First-principles data

| Crystal | Space group | Theory | Remark | Maximum zone-center phonon frequency (no LO-TO splitting) [1/cm] |
|---|---|---|---|---|
| Pd<sub>3</sub>As<sub>2</sub> | Ibam | PET-MAD-S 1.6 (machine-learned potential) | without LO-TO splitting | 319 |
| Hf<sub>6</sub>MoAl | I4/mmm | MACE-MPA-0 (machine-learned potential) | without LO-TO splitting | 240 |
| MgRh<sub>2</sub>Zn<sub>2</sub> | P4/mbm | DFT-PBEsol | without LO-TO splitting | 287 |
| HgZn<sub>2</sub>SSe<sub>2</sub> | Cm | PET-MAD-S 1.6 (machine-learned potential) | without LO-TO splitting | 292 |
| BaMg<sub>5</sub>Pt<sub>2</sub> | Immm | PET-OMat-S (machine-learned potential) | without LO-TO splitting | 319 |
| WRu<sub>3</sub>Al<sub>2</sub> | P4/mmm | DFT-PBEsol | without LO-TO splitting | 357 |
| Fe<sub>4</sub>PdNi<sub>7</sub> | P-1 | DFT-PBEsol | without LO-TO splitting | 295 |
| Zr<sub>2</sub>Ni<sub>2</sub>In | Cmmm | SevenNet-l3i5 (machine-learned potential) | without LO-TO splitting | 209 |
| Mn<sub>3</sub>Co | Fm-3m | DFT-PBEsol | doubtful; without LO-TO splitting | 279 |
| Cu7Al6 | R-3m | DFT-PBEsol | without LO-TO splitting | 408 |
| Ti<sub>2</sub>Ni<sub>2</sub>CuAl<sub>5</sub> | P4/mbm | DFT-PBEsol | without LO-TO splitting | 456 |
| TaMoS<sub>4</sub> | Pmma | rVV10 | without LO-TO splitting | 395 |
| YPt<sub>2</sub>Ge | P6<sub>3</sub>/mmc | DFT-PBEsol | without LO-TO splitting | 193 |
| MgY<sub>2</sub>Te<sub>4</sub> | C2/m | PET-OMat-S (machine-learned potential) | without LO-TO splitting | 227 |
| Mn<sub>2</sub>Fe | C2/c | MACE-MPA-0 (machine-learned potential) | without LO-TO splitting | 231 |
| RuPd5GeSi2 | Amm2 | DFT-PBEsol | without LO-TO splitting | 388 |
| YRh<sub>2</sub>PdGa<sub>4</sub> | R-3m | DFT-PBEsol | without LO-TO splitting | 215 |
| SrAgCrTe<sub>3</sub> | P2<sub>1</sub>/m | DFT-PBEsol | without LO-TO splitting | 215 |
| MgNi<sub>2</sub>In<sub>4</sub> | R-3m | MACE-MPA-0 (machine-learned potential) | without LO-TO splitting | 252 |
| ordered Mg<sub>0.2</sub>Cd<sub>0.2</sub>Zn<sub>0.6</sub>Te | Cm | DFT-PBEsol | without LO-TO splitting | 267 |
| ordered CdSe<sub>0.2</sub>Te<sub>0.8</sub> | Imm2 | bond-order (force field) | without LO-TO splitting | 211 |
| FePdNi4 | C2/m | EAM (force field) | without LO-TO splitting | 288 |
| ordered Hf<sub>0.6</sub>Zr<sub>0.4</sub>S<sub>0.8</sub>Se<sub>1.2</sub> | Cm | rVV10 | without LO-TO splitting | 305 |
| RbAuS<sub>2</sub> | Cmcm | PET-OMAD-S (machine-learned potential) | without LO-TO splitting | 343 |